* C10Cl6S2 (Pc): r2SCAN+rVV10 mean Bader charge (C) 0.07 e, mean Bader charge (S) 0.18 e, mean Bader charge (Cl) -0.18 e
* AgHfPd (Cmcm): DFT-r2SCAN mean Bader charge (Hf) 1.74 e, mean Bader charge (Pd) -1.13 e, mean Bader charge (Ag) -0.61 e
* BPt3 (Imm2): DFT-r2SCAN mean Bader charge (Pt) -0.19 e, mean Bader charge (B) 0.57 e
* Al2Cu5Ni (Pbam): DFT-r2SCAN mean Bader charge (Ni) -0.91 e, mean Bader charge (Cu) -0.50 e, mean Bader charge (Al) 1.70 e